RPBE run on diffusion of the pair of substitutional Cu and a vacancy on Si sites along the coincidence interface of tetragonal WSi2(110) with Ti-terminated TiN(111), 4:9 coincidence cell, rotation angle 0.2°, TiN strained by 1.2% and 0.4% (remark: the same calculation in r2SCAN missed its lab check; an idealized interface) finished: E_seg relative to the same defect in bulk WSi2 (negative = bound) = -0.47 eV